{"formula": "amorphous Y₂Si₂O₇ network", "case": "one N2 molecule, at one cell's bottleneck, in a ring of 2 Y, 3 Si and 5 O atoms, centred 1.1 Å from the nearest atom of the undisturbed glass, closest contact N to O 2.23 Å", "xc": "rev-vdW-DF2 on r2SCAN+rVV10 geometries", "remark": "not checked against measurements; a learned potential made the glass; bonds of the glass change; a lower path may be missing", "activation energy of permeability (peak of the lowest-barrier path across the glass, gas-phase reference) [eV]": 3.47, "energy barrier for diffusion along the easiest path through the glass (highest point minus lowest-energy site) [eV]": 2.82}
{"formula": "CH₃CH* → CH₃C* + H* on Al/Ru-terminated RuAl(110)", "xc": "RPBE//rev-vdW-DF2", "remark": "not checked against measurements", "energy change of the surface reaction, each species adsorbed on its own [eV]": -0.88}
{"formula": "Hf(NEtMe)4 adsorbed on bare MgO(100)", "case": "not dissociated, surface concentration 0.71E14 cm-2", "xc": "ωB97M-V//r2SCAN+rVV10", "remark": "not checked against measurements", "E_slab+ads − E_slab − E_ads,free [eV]": -1.95}
{"formula": "nitrogen vacancy with an added fluorine atom near the interface of Al₂O₃ deposited on GaN(0001)", "case": "6.2 Å from the Al₂O₃/N-face GaN(000-1) interface (interface 2), on the GaN side", "xc": "HSE06", "remark": "one site in one model", "total spin moment in charge state 0 [Bohr magnetons]": 0.00, "shortest bond length of the F atom, to Ga, charge state 0 [Å]": 1.883, "IAO atomic charge of F for the defect in charge state 0 [e]": -0.46}
{"formula": "gallium(III) nitride", "case": "F–Cd defect pair (Fᵢ–Cd_Ga), charge -1, C1 but nearly Cs symmetry, local vibrational mode: the 3rd highest of 8, mostly of atoms other than the defect's F", "xc": "r2SCAN", "remark": "may lie within the host's longitudinal optical band", "fraction of the mode's kinetic energy on one N atom 2.27 Å from the defect F atom": 0.72, "fraction of the mode's kinetic energy localized on the defect's F atom": 0.03}
{"formula": "vacant N site near the boundary between SiO₂ and GaN(1-100)", "case": "d = 1.7 Å from interface 1 into GaN, NN: 4 Ga", "xc": "HISS", "remark": "one site in one model; the defect moves or rebonds away from this site; its rebonding leaves an atom further out short of a bond; the same calculation in HSE06 missed its lab check", "E(+2/+1) − E_V, with E_V of GaN [eV]": 0.49}
{"formula": "amorphous In-Ga-O with In:Ga = 3:1", "case": "O atom (bonded to 3 In and 1 Ga; 3.18 Å from the defect) at an O vacancy (charge +2; the missing O was bonded to 2 In and 1 Ga; nearest metals In at 2.3 Å, Ga at 2.3 Å, In at 2.4 Å, Ga at 3.2 Å and In at 3.4 Å)", "xc": "r2SCAN", "remark": "such values missed their lab check; a learned potential made the glass; includes a lasting rearrangement of the glass", "oxygen-17 quadrupolar coupling C_Q [MHz]": 1.84, "η_Q": 0.61}
{"formula": "transition state of the ligand-exchange reaction Pt(CH₃)₂(CO)₂ + SiH₃N(CH₃)₂ → Pt(N(CH₃)₂)(CH₃)(CO)₂ + SiH₃CH₃ in the gas phase", "case": "singlet PES", "xc": "ωB97X-D3(BJ)", "distance between the Si and C atoms of the bond being made [Å]": 2.25, "MBO of the forming Si–C bond": 0.60}
{"formula": "interfacial Zr in the Rh(111)/SiO₂(0001) coincidence interface (crystalline SiO₂, α-quartz structure, O-terminated)", "case": "solute in place of Rh, 0.3 Å away from the interface plane, areal density one solute per 0.81 nm², 13:4 cell matching, rotation angle 13.9°, SiO₂ in-plane strains of -1.5% and -1.5%", "xc": "r2SCAN", "remark": "not checked against measurements; an idealized interface, with no sites tried inside the SiO2", "energy change on moving the solute from a substitutional site in bulk Rh to the segregation site [eV]": -2.45}
{"formula": "clean Au(111)", "case": "band of the Au-Si stretch of Si bonded to Au and three C (mixed with the skeletal bend at Si bonded to Au and three C; one mode per cell) at the reacting site after the step SiMe3(NMe2) → SiMe3* + NMe2*, cell covering 1.2 square nanometres", "xc": "rev-vdW-DF2", "remark": "such values missed their lab check in r2SCAN+rVV10; the real surface's full reconstruction is left out; the product may have lower forms", "harmonic frequency ω [cm⁻¹]": 292}
{"formula": "(101) face of alpha-cristobalite SiO₂ with 2.4 O-bound trimethylsilyl groups and 2.4 OH groups per square nanometre", "case": "reacted C2H2 (turned into C3H5 (with CH3 from the slab, on Si)), surface concentration Γ = 0.61 nm⁻²", "xc": "r2SCAN on r2SCAN+rVV10 geometries", "remark": "one of several forms of this termination; other products may be lower", "adsorbate-induced vacuum level shift relative to the adsorbate-free surface [eV]": 0.04}
{"formula": "Si dangling bond (backed by two O and one Si) with added S near the interface of SiO2 on Si(001) (model 2)", "case": "in the amorphous SiO₂, 0.9 Å away from interface 1", "xc": "r2SCAN", "remark": "one site in one model; a nearby site is lower; a lower state of another sort isn't counted; the site was built around H, so may be tight; a lower structure may be missing; the passivant also bonds to other atoms; includes a wider rearrangement of the stack; not checked against measurements", "energy required to remove the S atom to a free neutral atom at fixed defect charge -1 [eV]": 4.96}
{"formula": "zincblende SiGe", "sg": "#216", "case": "Pd substitutional on Si, an ordered alloy, charge +1, spin 1/2, about C3v symmetry, nucleus: Ge with 4 Si at 2.40 Å, 3.86 Å from the atom with the most spin, mean of 3 alike", "xc": "PBEsol on HSE06 geometries", "remark": "sensitive to the k-mesh; the isotropic part lacks core polarization", "isotropic hyperfine coupling A_iso of the ⁷³Ge nucleus [MHz]": -8.45, "anisotropic ⁷³Ge hyperfine coupling constant b (A∥ = a + 2b) [MHz]": -1.74}
{"formula": "h-boron nitride", "case": "C–C defect pair (C_N–C_B), at the measured lattice, charge +1, spin 1/2, about C2v symmetry, nucleus: N with 1 C at 1.36 Å and 2 B at 1.48 to 1.51 Å, 2.41 Å from the atom with the most spin, mean of 2 alike", "xc": "r2SCAN on HSE06 geometries", "quadrupolar coupling constant C_Q for nitrogen-14 [MHz]": 1.75, "local spin population from Voronoi analysis [electrons]": 0.069}
{"formula": "Zr/Al(110) (single adatom)", "xc": "transition-state theory on RPBE with r2SCAN+rVV10's prefactor", "remark": "the same calculation in r2SCAN+rVV10 missed its lab check on barriers; the adatom is metastable, as it's lower once it enters or rearranges the surface", "adatom hop rate per path along the second-easiest diffusion direction at 25 °C [s⁻¹]": 1.4e-19, "adatom hop rate per path along the second-easiest diffusion direction at 100 °C [s⁻¹]": 2.8e-13, "adatom hop rate per path along the second-easiest diffusion direction at 250 °C [s⁻¹]": 4.4e-06, "adatom hop rate per path along the second-easiest diffusion direction at 400 °C [s⁻¹]": 0.042}
{"formula": "stack of two WSSe monolayers with opposing dipoles (S-W-Se/Se-W-S) in the AbA BcB arrangement", "case": "P = 2 GPa along the layer normal, ABC notation starting at the bottom, uppercase for anion sites", "xc": "optB86b-vdW", "remark": "not checked against measurements", "energy of the valence band top measured from the vacuum level above [eV]": -5.784, "E_CBM − E_vac (top side) [eV]": -4.433}
{"formula": "baddeleyite-type hafnia", "case": "H–Nb defect pair (Hᵢ–Nb_Hf), total spin moment of 0 μB in the +2 charge state and 1 μB in the +1 charge state, with a metastable structure in the +1 charge state", "xc": "HISS", "remark": "the pair isn't bound at some charges; such values missed their lab check", "emission linewidth at 0 K for electron capture by the +2 charge state [eV]": 0.61}
{"formula": "4H-silicon carbide", "case": "C–Ti defect pair (Cᵢ–Ti_Si), 4H polytype, charge +1, spin 1/2, on the quasi-cubic site of Si, about Cs symmetry, nucleus: Ti with 6 C at 1.98 to 2.59 Å, part of the defect, 2.31 Å from the atom with the most spin", "xc": "r2SCAN on HSE06 geometries", "remark": "this charge is never the stable one", "local spin population from Voronoi analysis [electrons]": 0.275}
{"formula": "amorphous Ga-Zn oxide (Ga:Zn = 1:5)", "case": "Zn atom (neighbours O at 1.86, 1.91 and 2.02 Å; nearest metal Ga at 2.92 Å), defect-free, quenched sample 4", "xc": "r2SCAN ΔSCF", "remark": "not checked against measurements; a learned potential made the glass", "Zn 2p core-level binding energy shift relative to the Zn average in the defect-free film [eV]": 0.62}
{"formula": "clean (001)-oriented C54 TiSi₂ surface", "case": "O atom (in C6O5W; bonded to C; O-C 1.15 Å; one of 2 alike) of reacted W(CO)6 (split into C6O5W (on Si and Ti) and O (on Si and Ti)), surface concentration Γ = 0.64 nm⁻²", "xc": "r2SCAN+rVV10", "remark": "the thin slab distorts; the surface is metastable, as it has a lower form; other products may be lower", "height above the topmost non-hydrogen atom of the adsorbate-free surface [Å]": 6.0}
{"formula": "Si–O bond cleavage in Si(OSiH₃)₂(OH)-OH (SiO₂ cluster model) by HO₂⁻ in aqueous solution with the anion's O–O bond left intact", "case": "3 additional explicit water molecules, 1 M etchant, associative mechanism", "xc": "r2SCAN-D4/SMD//B3LYP-D4", "remark": "this method missed its lab check; in ωB97M-V/SMD it lies below a neighboring minimum, so is no barrier from that side", "Gibbs free energy of the second transition state (H transfer) relative to the separated reactants at 25 °C [kJ/mol]": 31.0}
{"formula": "cubic hafnium mononitride", "sg": "#225", "case": "In substitutional on N, element-rich limits at μ_i = μ_i(pure element) or where a vacancy formation energy reaches zero, other compounds neglected", "xc": "RPBE on r2SCAN geometries", "remark": "not checked against measurements", "In impurity formation energy in the Hf-rich limit, referenced to bulk In [eV]": 7.70, "In impurity formation energy in the N-rich limit, referenced to bulk In [eV]": 8.47}
{"formula": "a bilayer of PtSSe (Se-Pt-S from the bottom) on PtSe2 in AbC BaC stacking", "case": "sites lettered from the bottom, anions in capitals, strained to a common lattice", "xc": "optB86b-vdW", "remark": "not checked against measurements", "electrostatic potential offset between vacuum plateaus (top minus bottom) [mV]": -780.1, "interlayer shear mode frequency in the rigid-layer approximation [cm⁻¹]": 18.5, "rigid-layer breathing mode frequency [cm⁻¹]": 27.1}
{"formula": "silicon", "case": "In–Ga defect pair (In_Si–Ga_Si), N↑ − N↓ equivalent to 1 μB at q = -1 and 0 μB at q = -2", "xc": "DD-r2SCAN", "remark": "the pair isn't bound at some charges", "ΔQ in the one-dimensional configuration coordinate diagram (-1/-2) [amu^½ Å]": 1.59, "maximum ionic displacement between the -1 and -2 charge states [Å]": 0.09}
{"formula": "excess Rh atom in non-crystalline Zr₂Al₂O₇", "case": "charge 0 e, most stable site in each amorphous cell, cell-averaged", "xc": "r2SCAN+rVV10 on r2SCAN geometries", "remark": "not checked against measurements; a learned potential made the glass", "solution energy relative to bulk Rh [eV]": 2.86, "incorporation energy relative to an isolated Rh atom [eV]": -2.93}
{"formula": "acid hydrolysis of the Si–O bond in the low-k organosilicate cluster model Si(CH₃)(OH)₂-OH by aqueous H₃O⁺", "case": "3 additional explicit water molecules, 1 M etchant, associative mechanism", "xc": "r2SCAN-D4/SMD//B3LYP-D4", "remark": "this method missed its lab check; probably too high, as the hydronium must stay beside the bond", "effective activation Gibbs energy at 25 °C (maximum rise above the lowest preceding minimum, reactants included) [kJ/mol]": 75.1, "log10 of the pseudo-first-order Eyring rate constant per bond in s⁻¹ at 25 °C and 1 mol/L etchant": -0.4}
{"formula": "wet-etch step in which H₃PO₄ in water breaks the Al-O bond of the Al₂O₃ cluster model AlCl₂(H₂O)-OAl(OH)₂(H₂O)", "case": "3 extra explicit H2O, [etchant] = 1 M, incoming ligand coordinates to the metal first", "xc": "r2SCAN-D4/SMD//B3LYP-D4", "remark": "this method missed its lab check; includes the metal's uptake of water; the metal may hold too few waters; forms with a further bridge, which can be much lower, were left out", "G(reactant complex) − G(separated reactants) at 25 °C [kJ/mol]": -55.5, "activation free energy from the separated reactants to the first transition state (Al–O bond formation) at 25 °C [kJ/mol]": -23.6, "intermediate free energy referenced to the free reactants (bond not yet broken, entering group other than water bonded to the metal, 25 °C) [kJ/mol]": -55.3, "Gibbs free energy of TS2 (Al–O bond cleavage) relative to the separated reactants at 25 °C [kJ/mol]": -24.8, "Gibbs energy ΔG of the post-reactive complex relative to the reactants at infinite separation (25 °C) [kJ/mol]": -55.5}
{"formula": "β-gallium(III) oxide", "sg": "#12", "case": "Na substitutional on Ga, Ga site with 6 O ligands, mean bond length 2.00 Å, net spin moment 0 μB when the charge is 0 and 1 μB when it is -1", "xc": "HSE06", "remark": "a lower electronic state was found; one vibration describes it poorly; such values missed their lab check", "Huang–Rhys factor in charge state 0, starting from the geometry of charge state -1": 26, "accepting-mode phonon energy ħΩ for charge state 0, along the 0/-1 configuration coordinate [meV]": 90, "accepting-mode phonon energy ħΩ for charge state -1, along the 0/-1 configuration coordinate [meV]": 36}
{"formula": "InGaZnO4", "sg": "P2/m", "case": "W on In's site next to Zn on Ga's site, Ga and Zn ordered in rows, charge +1, spin 1/2, on the In site with 6 O at a mean 2.19 Å, about C1 symmetry, nucleus: Zn with 5 O at 1.96 to 2.25 Å, part of the defect, 3.68 Å from the atom with the most spin", "xc": "PBEsol on HSE06 geometries", "remark": "the isotropic part lacks core polarization", "isotropic part of the zinc-67 hyperfine coupling [MHz]": 0.63, "axial hyperfine parameter b(⁶⁷Zn) (where A∥ = a + 2b) [MHz]": 0.07}
{"formula": "excess Ge atom in non-crystalline Ta₃₉Al₁₄N₄₇", "case": "starting positions at the largest voids, after relaxation, mean over sites", "xc": "r2SCAN", "remark": "a learned potential made the glass", "Bader charge of Ge at the saddle point of the lowest-barrier hop [e]": -0.73, "atomic volume of Ge from Bader analysis, saddle point of the easiest hop [Å3]": 20.4, "Ge magmom at the transition state of the easiest hop [Bohr magnetons]": 0, "Ge nearest-neighbor distance in the transition state of the easiest hop [Å]": 2.36}
{"formula": "H₂O adsorbate on Ir(111) with an existing adlayer of 1.9 C5H4Me per nm²", "case": "1.61 nm² of surface per periodic cell", "xc": "optB88-vdW//rev-vdW-DF2", "remark": "the same calculation in rev-vdW-DF2 missed its lab check on clean surfaces", "chemisorption or physisorption energy (negative if bound) [eV]": -0.47}
{"formula": "cubic nickel disilicide", "sg": "#225", "case": "Cu substitutional on Si, element-rich limits at μ_i = μ_i(pure element) or where a vacancy formation energy reaches zero, other compounds neglected", "xc": "optB86b-vdW on r2SCAN geometries", "remark": "not checked against measurements", "Cu impurity formation energy in the Ni-rich limit, referenced to bulk Cu [eV]": -0.86, "Cu impurity formation energy in the Si-rich limit, referenced to bulk Cu [eV]": -0.37}